DFT results

Ba2InSi3 (space group Cm), on the lattice of Ba2InGa3; HSE06 hybrid DFT; density of states within about 0.2 eV of the Fermi energy: 0.415 states/eV per atom
Zr3HfS3Se5 (space group No. 156); HSE06+D3(BJ) (remark: without LO-TO splitting); highest Γ-point phonon frequency: 344 cm⁻¹
AgK2OI (space group No. 123); BLYP; volume per atom: 29.6 Å^3/atom
SnTiS4 (space group No. 82), at the lattice parameters of HfSnS4; B1WC; calculated bandgap energy: 1.98 eV
Pb3BaSe4 (space group No. 65); PET-OMAD-S (machine-learned potential); isotropic shear modulus μ (Hill approximation): 21.27 GPa; aggregate Young's modulus Y (VRH): 55.03 GPa; νH: 0.293; longitudinal wave velocity of the polycrystalline aggregate: 3.137 km/s; transverse sound velocity vt of the polycrystalline aggregate: 1.696 km/s; Debye temperature ΘD from the average sound velocity: 181.0 K
Al2SSe2 (space group No. 109); r2SCAN+D4; reciprocal of the direction-averaged inverse hole effective mass: 0.533 m_0
YCuSe2 (space group R-3m); DFT-LDA; formation energy from the elements: -1.05 eV/atom
Ba3P2O2Te6 (space group No. 164); MACE-MPA-0+D3(BJ) (machine-learned potential); isotropic shear modulus μ (Hill approximation): 5.28 GPa; aggregate Young's modulus Y (VRH): 14.94 GPa; C11: 27.98 GPa; C12: 25.35 GPa; C13: 22.76 GPa; C33: 86.25 GPa
Al4P3Bi (space group R3m); optB88-vdW; density of states within about 0.2 eV of the Fermi energy: 0.113 states/eV per atom
chalcopyrite GaCuSe2, at 1 GPa; r2SCAN0; calculated bandgap energy: 2.29 eV; vs measured: GaCuSe2 (chalcopyrite, I-42d) at ambient pressure: band gap 1.63 eV (298 K)
In2Ga2AlN5 (space group I-4m2); DFT (PBEsol); reciprocal of the direction-averaged inverse hole effective mass: 0.262 m_0; isotropic shear modulus μ (Hill approximation): 80.50 GPa; aggregate Young's modulus Y (VRH): 208.1 GPa; C11: 303.6 GPa; C12: 60.82 GPa
AlCu2Mo (space group No. 65); HSEsol+SOC; volume per atom: 12.8 Å^3/atom